Calculated properties

compound, system, method, remark, reaction energy (each species adsorbed separately) [eV]
BH₂N(C(CH₃)(NCH₃))(CH₃)* → Me-amd* + BH₂* on the Co(0001) surface, "Me-amd: N,N'-dimethylacetamidinate", rev-vdW-DF2, "not checked against measurements; a lower, chelated state may have been missed", 0.72